Computed values

Calculations on the product adduct Al(N(CH3)2)2(PH2)···HN(CH3)2 of the gas-phase protolysis of Al(N(CH3)2)3 by PH3 (spin-zero state) with r²SCAN-D4//ωB97X-D3(BJ) (remark: not checked against measurements) yield an enthalpy at 298 K relative to the separated reactants of -72.6 kJ/mol. With PBEsol on HSE06 geometries, we obtain for Al on B's site next to O on N's site in h-BN in P63/mmc (at the measured lattice, charge 0, spin 1/2, about Cs symmetry, nucleus: Al with 3 N at 1.78 to 2.26 Å and 1 O at 1.88 Å, part of the defect, 2.34 Å from the atom with the most spin) (remark: the isotropic part lacks core polarization) an isotropic ²⁷Al hyperfine coupling a of 491 MHz and an axial ²⁷Al hyperfine coupling b (A∥ = a + 2b) of 28.6 MHz. Calculations on Se substituted for the threefold-coordinated N of a dangling bond backed by three Ga, near the Al2O3/Al0.25Ga0.75N(0001) interface (1.2 Å inside Al0.25Ga0.75N from interface 2, Al2O3/Al0.25Ga0.75N on the (000-1) N face) with HISS (remark: one site in one model; shallow levels aren't counted) yield a stable charge across the gap of Al0.25Ga0.75N of 0.00 e. With rev-vdW-DF2, we obtain for the reaction Ni(CH2CHCH2)(Cp)* → Ni(CH2CHCH2)* + (Cp)* on Ni-terminated δ-Ni2Si(100) (axes b < a < c) precovered with 5.7 CH3 per nm² (in-plane cell area 1.05 nm²) (remark: this method missed its lab check on clean surfaces' barriers; the layer rearranges into a higher form than its reference, and a lower one may exist; any barrier to entering the layer is left out; no saddle, and the path may rise further) an energy of the proposed path's top relative to the gas-phase reactant of 0.09 eV. With r²SCAN molecular dynamics, we obtain for the recoil ejection of InCl from the surface of reconstructed a-InGaZnO4 surface with OH, where Cl has displaced OH at 3.4 per square nanometre (recoil: 14.02 eV to whole InCl, direction: outward normal, In-O bonds to surface: 4, depth of group's In below highest atom: 1.89 Å, cell: 1.16 nm², temperature: 0 K, one trajectory) (remark: a learned potential made the glass) a gain in potential energy (at 122.8 fs) of 9.54 eV, a gain in potential energy (at 157.3 fs) of 9.85 eV and a gain in potential energy (at 196.3 fs) of 9.93 eV. With LAK ΔSCF on r²SCAN geometries, we obtain for an In atom (with a share of the trapped electrons; neighbours O at 2.23, 2.24, 2.25, 2.25 and 2.46 Å; nearest metal Ga at 2.57 Å; 3.62 Å from the defect) at interstitial H (charge -1; as a hydroxyl; nearest metals Ga at 2.3 Å, Zn at 2.4 Å, Zn at 2.7 Å, In at 2.8 Å and Ga at 2.8 Å) in amorphous mixed oxide of indium, gallium and zinc in the atomic proportions 1:3:2 (remark: not checked against measurements; a learned potential made the glass; metals trap two of the electrons, and in HSE06 such forms are almost never as stable as charge +1; includes a lasting rearrangement of the glass; without the cell's charged background, about 0.2 eV higher per unit of positive charge) a core-level In 3d binding-energy shift (relative to its element's mean in the defect-free film) of 0.04 eV. With rev-vdW-DF2, we obtain for CH3CH(CH2)CH3 adsorbed on the Al/Ru termination of RuAl(110) (remark: this method missed its lab check) a formation energy (against CH4(g) and H2(g)) of 1.79 eV. With HSE06 on r²SCAN geometries, we obtain for a Zn atom (bonded to 4 O at 1.90 to 2.16 Å) in amorphous indium zinc oxide with an atomic In:Zn ratio of 1:5 (defect-free quenched configuration #3) (remark: such values missed their lab check; a learned potential made the glass) a quadrupole coupling C_Q of ⁶⁷Zn of 26.3 MHz. Calculations on Gd_In in ordered In0.25Al0.75As in P-43m (chemically ordered alloy) with DFT-r2SCAN yield a distance from the Gd atom to its nearest neighbour, As (charge 0) of 2.75 Å and a displacement of the Gd atom from the lattice site (charge 0) of 0.03 Å. Calculations on a nearest-neighbor Sn_Hf–Cu_i pair in monoclinic hafnium dioxide in P2_1/c (charge +2, spin 1/2, about C1 symmetry, nucleus: O with 1 Cu at 1.91 Å and 3 Hf at 2.15 to 2.21 Å, 1.91 Å from the atom with the most spin) with r²SCAN on HSE06 geometries yield a quadrupole coupling eQVzz/h of ¹⁷O of -3.49 MHz and a net spin on the atom (in its Voronoi cell) of 0.105 electrons. Calculations on the V_O+H complex in a-InSnO with In:Sn = 5:1 (per-site values, averaged) with HSE06 (relaxed in HSE06) + transition-state theory with r²SCAN prefactors (remark: a learned potential made the glass; not checked against measurements; in r2SCAN it would probably ionise first at some sites) yield a log10 of the lowest-barrier hop's rate per second (charge +1, from H on metal to a hydroxyl, at 100 °C) of -1.5, a log10 of the lowest-barrier hop's rate per second (charge +1, from H on metal to a hydroxyl, at 250 °C) of 2.7 and a log10 of the lowest-barrier hop's rate per second (charge +1, from H on metal to a hydroxyl, at 400 °C) of 5.1. With HISS, we obtain for a regular Si–O bond in the interfacial region of SiO2 on Si(001) (0.7 Å into the amorphous SiO2 from interface 1, total charge 0, reaction: Si-O + NH3 → Si-NH2 + H-O) (remark: one path at one site in one model; the bonds that change differ from those named; not checked against measurements) an energy of the initial state relative to the neutral site alone and NH3 in the gas of -0.32 eV, an energy of the transition state relative to the neutral site alone and NH3 in the gas of 2.22 eV and an energy of the final state relative to the neutral site alone and NH3 in the gas of 1.53 eV. With PBEsol ΔSCF on r²SCAN+rVV10 geometries, we obtain for a C atom (in C4H10Al; bonded to 2 H, C and Al; one of 2 alike) of reacted AlEt3 (split into C4H10Al (on Ge) and C2H5 (on Ge)) on bare Ge(100), with buckled dimers (p(2×2)) (coverage 0.78 per nm²) (remark: its lab check passed, but had no case like this; other products may be lower) a core-level C 1s binding energy (from the vacuum level of the adsorbate-free surface, calibrated to one measured line) of 288.42 eV. With RPBE ΔSCF on r²SCAN+rVV10 geometries, we obtain for a Si atom (bonded to 2 H and 2 N, and to 3 Ru of the surface) of intact adsorbed SiH2(NEt2)2 on H-covered Ru(0001) (θ = 1 ML, fcc sites) (surface coverage 0.63 nm⁻²) (remark: its lab check passed, but had no case like this; at best metastable, as a reacted form is lower) a core-level Si 2p3/2 binding energy (from the Fermi level, calibrated to one measured line) of 100.61 eV. With DFT-r2SCAN, we obtain for Se on As's site next to interstitial H in zinc-blende GaAs in F-43m (net spin 0 μB at charge +2 and 1 μB at charge +1, in a metastable form at charge +1) (remark: one charge is never the lowest (negative U); the pair isn't bound at some charges; from an extrapolated curve; such values missed their lab check) a relaxation energy (charge +1, from the geometry of charge +2) of 0.26 eV and a Huang Rhys factor (charge +1, from the geometry of charge +2) of 16. Calculations on the gas-phase reaction MoO2(acac)2 + cyclo[NHSiH2NHSiH2] → MoO2(NHSiH2NHSiH2OC(CH3)(CHC(O)(CH3)))(acac) (second reactant: a molecular model of a silazane ring of two Si; surface modeled: silicon nitride; acac: acetylacetonate) with transition-state theory with Eckart tunneling on PW6B95-D3(BJ)//ωB97X-D3(BJ) (ωB97X-V for some structures) (remark: not checked against measurements; another of the model's groups binds in the highest saddle, which may lie too low; a structure keeps a stray imaginary mode; part of the path wasn't followed, so the barrier may be higher) yield a log10 of the rate constant in cm³ molecule⁻¹ s⁻¹ (100 °C, high-pressure limit) of -19.8, a log10 of the rate constant in cm³ molecule⁻¹ s⁻¹ (200 °C, high-pressure limit) of -19.1, a log10 of the rate constant in cm³ molecule⁻¹ s⁻¹ (300 °C, high-pressure limit) of -18.6 and a log10 of the rate constant in cm³ molecule⁻¹ s⁻¹ (400 °C, high-pressure limit) of -18.3.